Simulation summary

compound, symmetry, case, functional, remark, surface energy σ [J/m2]
B2SO6, I-42m, (112) surface, r2SCAN+rVV10, -, 0.19
BaLa2Ir2H12Te(110) surface, C2/m, -, r2SCAN, -, 0.38
TaWSe4, P2/m, (111) surface, r2SCAN+D4, perhaps lowered by a distortion, 0.21
In2ZrSe2(01-12) surface, P-3m1, -, r2SCAN+rVV10, -, 0.32
Zr2VMnGe2(110) surface, P-4m2, -, r2SCAN, -, 1.73
(COS)(CO2)7(10-3) surface, P21, -, r2SCAN+rVV10, -, 0.13
NaGaGeO4(11-20) surface, R3, -, r2SCAN, -, 0.97
TaWCN(102) surface, Pmm2, -, r2SCAN, -, 3.54
La5Al3Ti3O18(010) surface, C2/m, -, r2SCAN, -, 1.49
Sr2Sc2O5, Ima2, (010) surface, r2SCAN, -, 1.22
Zr3Ge4SbTe, Amm2, (001) surface, r2SCAN, -, 0.08
W3ReGa2C, Fd-3m, (100) surface, PBEsol, -, 2.23
La8PdTa6MoO32, P1, (100) surface, r2SCAN, -, 1.06
SmRh2Ge2(104) surface, I4/mmm, -, r2SCAN, -, 1.38
Sr2ScAsO6(311) surface, Fm-3m, -, r2SCAN, -, 1.41
β-BaZn2As2(001) surface, I4/mmm, -, r2SCAN+rVV10, -, 0.69